DFT results

formula & symmetry & theory & remark & formation enthalpy [eV/atom] \\
\hline
GaAl$_{2}$N$_{3}$ & C222 & PET-OMAD-S (machine-learned potential) & - & -1.2 \\
CaMn3O6 & R3 & HSE06 hybrid DFT & - & -2.0 \\
ScAl$_{2}$Si & I4/mmm & HSE06 hybrid DFT & - & -0.4 \\
K$_{2}$HgGeSe$_{4}$ & I-42m & DFT (PBEsol) & - & -0.7 \\
In$_{4}$GaBAs$_{6}$ & C222 & r2SCAN meta-GGA & - & -0.2 \\
SiSe$_{2}$F$_{5}$ & C2/m & GAM & doubtful: it includes the strain energy of another functional's geometry & -2.2 \\
SrNiGa3 & I4mm & DFT-LDA & - & -0.5 \\
Ti$_{6}$PtPd & Pm-3 & HSE06 hybrid DFT & - & -0.5 \\
Na2MnSnS4 & I-4 & DFT (PBEsol) & - & -0.8 \\
Sc$_{4}$AsSb$_{2}$Bi & P2/m & PET-MAD-S 1.6 (machine-learned potential) & - & -1.1 \\
MgInGaHfO$_{6}$ & R3 & r2SCAN meta-GGA & - & -2.6 \\
YZrZn$_{4}$ & F-43m & PET-MAD-S 1.6 (machine-learned potential) & - & -0.3 \\